Q: What does HSE06+D3 give for rhombohedral ordered CaHg₂.₅Cd₂.₅O₆HCl (R3m)?
A: The calculated band gap is 2.40 eV.

Task: estimate the DFT-PBEsol result for orthorhombic Sc₇Pd₃₉BeSn₈Si (Imm2).
Answer: net magnetic moment 0.00 μB per atom

Task: estimate the HSE06, as a correction to r2SCAN result for the (421̄) face of monoclinic Gd₂MoO₆ (C2/c) (remark: about 1.6 eV more on a face of like energy).
Answer: electron affinity by HSE06 3.59 eV and ionisation energy by HSE06 7.05 eV

Task: estimate the PET-MAD, on structures that it relaxed and DFT didn't result for the (001) face of monoclinic Sr₃Ru₈O₁₈ (C2/m) (remark: on the O side of (001), next to O and Ru).
Answer: barrier to splitting gaseous H2 by a learned potential, which relaxed the structures 2.16 eV and transition-state energy for splitting H2 by a learned potential, which relaxed the structures 2.16 eV

Q: What does DFT-r2SCAN give for tetragonal CrIrAu (P4/nmm)?
A: The net magnetic moment is 0.00 μB per atom.

Task: estimate the DFT-r2SCAN result for GaTeI (Pnnm).
Answer: density 4.75 g/cm³, energy above competing phases -30 meV/atom and cohesive energy 2.63 eV/atom
Measurements on GaTeI (phase not stated) find a density of 4.75 g/cm³.

Task: estimate the r2SCANh result for triclinic Rb₃₁BaAcTi₇O₃₂ (P1).
Answer: calculated band gap 3.10 eV

Task: estimate the DFT-r2SCAN result for tetragonal CaPdZnSi₂ (I4̄m2).
Answer: density 5.14 g/cm³, energy above competing phases -31 meV/atom, cohesive energy 4.01 eV/atom and states at Fermi level 0.27 per eV per atom

Q: What does DFT-r2SCAN give for tetragonal ScTa₄Ge₃ (I4/mcm)?
A: The formation energy is -0.44 eV per atom.

Q: What does DFT-r2SCAN give for the (101) face of tetragonal Ba₃Mg₂Sc₂As₂O₅ (I4/mmm)?
A: The surface energy is 0.94 J/m².

Task: estimate the DFT-r2SCAN result for YIn3S6 (P21/m).
Answer: electronic permittivity by r2SCAN 7.60

Task: estimate the DFT-r2SCAN result for rhombohedral GaRh₃O₆ (R3̄).
Answer: bulk modulus 244 GPa